Calculated properties

trigonal ReVS3Se [P3m1] by r²SCAN+D3(BJ) → density of states within about 0.2 eV of the Fermi level 0.884 states/eV per atom